Compound	Space group	System	expt.	Theory	Remark	Result
ordered InAs0.8Sb0.2	I-4m2	uniaxial strain ε = +2.4% along [001]	-	PET-OMAD-S+D3(BJ) (machine-learned potential)	-	average volume per atom 28.7 A^3/atom
Sr2Rh3Mg	R-3m	-	-	r2SCAN	-	unit cell dimension a 5.689 Å; unit-cell edge length c 12.88 Å; calculated density 7.015 g/cm³; avg. NN distance r_NN 2.854 Å; Sr–neighbour distance averaged over the 16 closest atoms 3.288 Å
Ti2In	Cmcm	-	-	r²SCAN+SOC	-	enthalpy of formation -0.21 eV/atom
GeSi6C	P3m1	under biaxial strain of +1% in the (0001) plane	-	r2SCAN	-	average volume per atom 18.3 A^3/atom
SrCa2Sb2	P-3m1	-	-	SevenNet-l3i5 (machine-learned potential)	-	compression modulus 33 GPa
GeTeSe	P3m1	-	-	LDA	-	density of states within about 0.4 eV of the Fermi energy 0.558 states/eV per atom; max. Γ phonon freq. (computed cell) 188.2 cm⁻¹
Ta2W3C5	Amm2	-	-	r2SCAN	-	average volume per atom 10.8 A^3/atom
Ti3Au	I4/mmm	lattice parameters set to Ti3Cu values	unstrained Ti3Au (A15, Pm-3n): band gap = 0 eV (a metal, no gap)	OFR2	-	calculated band-gap energy 0.00 eV
MnInNO	Pmc2_1	-	-	MACE-MPA-0 (machine-learned potential)	not the ground state	Hill shear modulus 37.30 GPa; E_VRH 99.53 GPa; Hill-averaged Poisson ratio 0.334; longitudinal acoustic velocity (polycrystalline average) 5.276 km s⁻¹; speed of sound (shear waves, polycrystal) 2.634 km s⁻¹; Θ_D (elastic) 353.4 K
Y3Ru2Ni	P4/mmm	+2% biaxial (110) strain at constant perpendicular cell length	-	r2SCAN	-	calculated band-gap energy 0.00 eV
Ga5N3As2	R3m	under biaxial strain of +1% in the (10-10) plane	-	PBEsol	-	wavenumber of the lowest-lying optical phonon at the Brillouin zone centre (negative if imaginary) 44.44 cm⁻¹
Ge5SSe2Te2	R3m	-	-	HSE06	-	average volume per atom 24.4 A^3/atom
Y4AsP2Te	Cmmm	-	-	r2SCAN	-	calculated density 5.172 g/cm³; avg. NN distance r_NN 2.872 Å; unit cell dimension a 8.284 Å; unit-cell edge length b 11.67 Å; unit-cell edge length c 4.118 Å; mean Y-site bond distance (CN = 6) 2.921 Å
LuPtP	P-6m2	-	-	r²SCAN+SOC	-	density of states within about 0.2 eV of the Fermi energy 0.333 states/eV per atom; ⟨v_F⟩ 6.281 10⁵ m/s
Mg2CdZnSe4	P-4m2	-2% biaxial strain in the (110) plane	-	TASK	-	calculated minimum vertical band gap 3.286 eV
RuNiAgAl2	I4mm	under biaxial strain of +1.5% in the (001) plane	-	HSE06	-	calculated band-gap energy 0.00 eV